1. tetragonal Sr20Au7SbO32 in I-42m: r2SCANh (remark: the magnetic order is undecided) net magnetization 0.03 Bohr magnetons per atom
2. tetragonal MnFeSn4 (110) surface in I422: DFT-r2SCAN ΔE_ads of undissociated NH3 at the r²SCAN level -0.27 eV
3. monoclinic La2Bi4O9 (100) surface in C2: r2SCAN+rVV10 (remark: the crystal distorts in a learned potential) CBM depth below vacuum (semi-local functional) 2.46 eV, ionisation potential from a semi-local functional 4.30 eV
4. monoclinic Ba3GeCl2 in C2/m: DFT-HSE06 calculated Eg (direct) 0.54 eV
5. orthorhombic Ba2InSbTe5 in Pnma: DFT-r2SCAN density 5.71 g/cm³, energy relative to competing phases -5 meV per atom, crystal binding energy relative to isolated atoms 3.39 eV/atom [measured: Ba2InSbTe5 (orthorhombic): density = 6 g/cm³ (153 K, calculated from X-ray cell)]
6. monoclinic KNaTiO3 in C2/c: DFT-HSE06 calculated band gap 5.47 eV
7. orthorhombic KPd5Sb3 (001) surface in Cmcm: DFT-r2SCAN surface energy 0.74 J/m2
8. tetragonal Zr4RuTe4 in I4/m: DFT-r2SCAN bulk elastic modulus 62 GPa
9. rhombohedral Ca2Pd3Al in R-3m: DFT-PBEsol density 6.41 g/cm³, energy relative to competing phases -47 meV per atom, DOS at the Fermi level 0.41 per eV per atom
10. orthorhombic Pr3UO7 in Cmcm: DFT-HSE06 (remark: 4f levels left out) calculated Eg (direct) 3.63 eV, calculated SOC-corrected band gap 3.37 eV
11. CsSCN in Pnma, (001) surface: DFT-r2SCAN surface energy 0.13 J/m2
12. cubic Sc3MoN4 in Pm-3m: DFT-HSE06 net magnetization 0.00 Bohr magnetons per atom
13. orthorhombic CaPtGe2 in Immm, neutral calcium-site vacancy, Ca-rich conditions: DFT-r2SCAN energy of formation 2.96 eV
14. orthorhombic Pr4SbSe3 in Cmmm: r2SCAN+rVV10 atomic volume 28.6 Å3/atom
15. InGaSnO5 in Pnma, (010) surface: DFT-r2SCAN surface energy 0.90 J/m2
16. SrMgSi in Pnma, (102) surface: DFT-r2SCAN surface energy 0.83 J/m2
17. thortveitite-type indium disilicate: DFT-r2SCAN single-particle level of the hole polaron measured from the VBM 2.24 eV, hole self-trapping energy 0.91 eV, depth of the small hole polaron state localised on oxygen 2.24 eV
18. diamond cubic silicon: DFT-r2SCAN shallow-acceptor binding energy (hydrogenic effective-mass model) 32.2 meV, hydrogenic acceptor radius 19.1 angstrom, hydrogenic donor ionization energy ED 30.1 meV, aB* of a hydrogen-like donor 19.9 angstrom, static dielectric constant for point-charge screening 11.7
19. YCd3 in Cmcm: r2SCAN+rVV10 heat of formation -0.34 eV/atom
20. rhombohedral Bi4Te5S in R-3m: DFT-r2SCAN net magnetization 0.00 Bohr magnetons per atom
21. monoclinic Al7BN8 in Cm: r2SCAN+rVV10 shear modulus 138 GPa, Young's modulus of elasticity 344 GPa
22. orthorhombic Hf2TiC2 in Fddd: r2SCAN+rVV10 shear modulus 123 GPa, Young's modulus of elasticity 300 GPa
23. ThPd in Pnma, (210) surface: DFT-r2SCAN surface energy 1.12 J/m2
24. SrNdCuS3 in Pnma: DFT-r2SCAN heat of formation -1.92 eV/atom
25. hexagonal Na2ReO3 in P6_3/mcm: r2SCAN+rVV10 bulk elastic modulus 62 GPa
26. tetragonal Ba24CrSn7O40 in I-4: DFT-r2SCAN density 5.86 g/cm³, energy relative to competing phases 81 meV per atom, crystal binding energy relative to isolated atoms 5.20 eV/atom
27. AgCdInSe3 in Cm, (51-2) surface: r2SCAN+rVV10 surface energy 0.46 J/m2
28. ThNI in P4/nmm: r2SCAN+rVV10 density 7.92 g/cm³, energy relative to competing phases -370 meV per atom, crystal binding energy relative to isolated atoms 6.26 eV/atom
29. Co2AsTe2 in P63/mmc: DFT-r2SCAN net magnetization 0.00 Bohr magnetons per atom
30. YAlO3 in Pnma: DFT-r2SCAN heat of formation -3.64 eV/atom [measured: formation enthalpy = -1813.4 kJ/mol (perovskite, 298 K)]
31. monoclinic MgSb2Se4 in C2/m: r2SCAN+rVV10 density 5.18 g/cm³, energy relative to competing phases -3 meV per atom, crystal binding energy relative to isolated atoms 3.23 eV/atom
32. zabuyelite (Li2CO3) in C2/c: DFT-r2SCAN hole self-trapping energy 1.057 eV, single-particle level of the hole polaron measured from the VBM 2.54 eV